First-principles data

dissociative electron ionisation of isolated In(OAc) (products: In⁺, OAc, 2 e⁻)
functional: B2GP-PLYP-D3(BJ)//ωB97X-D3(BJ)
remark: not checked against measurements
thermodynamic threshold (T = 0 K): 10.13 eV